{"formula": "LiGdSi2", "sg": "Pnma", "xc": "DFT (r2SCAN)", "volume [Å³/atom]": 18.9}
{"formula": "YNb2Ga4", "sg": "I4/mmm", "xc": "DFT (r2SCAN)", "nearest neighbours (Ga–Ga) [Å]": 2.62, "nearest neighbours (Nb–Nb) [Å]": 2.78, "nearest neighbours (Y–Ga) [Å]": 2.90}
{"formula": "NiRh3", "sg": "P4/mmm, tetragonal", "xc": "DFT (r2SCAN)", "interband ε2 (3 eV)": 15, "interband ε2 (5 eV)": 4.1}
{"formula": "Ba2NiIrZn6", "sg": "R-3m", "xc": "DFT (r2SCAN)", "nearest neighbours (Ni–Zn) [Å]": 2.35, "nearest neighbours (Ir–Zn) [Å]": 2.46, "nearest neighbours (Ba–Zn) [Å]": 3.36}
{"formula": "Li2SrZnF6", "sg": "R3, rhombohedral", "xc": "r2SCAN+SOC", "valence spin splitting [meV]": 2, "conduction spin splitting [meV]": 0.00}
{"formula": "Ca2Pd3AuSi4", "sg": "P-4m2, tetragonal", "xc": "DFT (r2SCAN)", "interband ε2 (0.5 eV)": 52, "interband ε2 (0.75 eV)": 33, "interband ε2 (1 eV)": 23, "interband ε2 (1.25 eV)": 20, "interband ε2 (1.5 eV)": 17, "interband ε2 (2 eV)": 11}
{"formula": "Na2SrPaF8", "sg": "I-4m2, tetragonal", "xc": "hybrid DFT (HSE06)", "sizes of the largest moments within atomic spheres (Pa) [μB]": 0.83}
{"formula": "La2Sc2Ge2C", "sg": "I4/mmm, tetragonal", "xc": "DFT (r2SCAN)", "states at the Fermi level per eV per atom of its element (La 5d)": 0.17, "states at the Fermi level per eV per atom of its element (La 4f)": 0.013, "states at the Fermi level per eV per atom of its element (Sc 3d)": 0.074, "states at the Fermi level per eV per atom of its element (Ge 4s)": 0.001, "states at the Fermi level per eV per atom of its element (Ge 4p)": 0.029, "states at the Fermi level per eV per atom of its element (C 2p)": 0.021}
{"formula": "Y3Co2Si2", "sg": "Pbcm, orthorhombic", "xc": "DFT (r2SCAN)", "largest spin moment within a sphere [μB]": 0.31, "best other order less best altermagnet [meV per magnetic atom]": -6.0}
{"formula": "chursinite (Hg3AsO4)", "xc": "DFT (r2SCAN)", "energy above hull [meV/atom]": 0.0, "cohesive energy [eV/atom]": 2.77, "density [g/cm³]": 8.82, "formation energy with spin-orbit coupling [eV/atom]": -0.817}
{"formula": "LiAgSrCl4", "sg": "Imma, orthorhombic", "xc": "hybrid DFT (HSE06)", "computed band gap [eV]": 4.69}
{"formula": "C10H18FNO3", "sg": "P2_1, monoclinic", "xc": "r2SCAN+rVV10", "mean Bader basin volume (C) [Å³]": 7.4, "mean Bader basin volume (H) [Å³]": 6.3, "mean Bader basin volume (O) [Å³]": 15.9, "mean Bader basin volume (N) [Å³]": 10.8, "mean Bader basin volume (F) [Å³]": 15.5}
{"formula": "AcAgPb", "sg": "P6_3mc, hexagonal", "xc": "DFT (r2SCAN)", "formation energy [eV/atom]": -0.59}
{"formula": "Li5OsO6", "sg": "C2/m, monoclinic", "xc": "hybrid DFT (HSE06)", "computed least direct gap [eV]": 1.46}
{"formula": "CsHgGeSe3", "sg": "C2/m, monoclinic", "xc": "r2SCAN+rVV10 shifted to the HSE06 gap", "refractive index at 589 nm (along b)": 2.48, "refractive index at 589 nm (along a)": 2.48, "refractive index at 589 nm (perpendicular to the ab plane)": 2.84}
{"formula": "MgSn4As5", "sg": "P3m1, trigonal", "xc": "r2SCAN+rVV10", "states at the Fermi level [per eV per atom]": 0.12}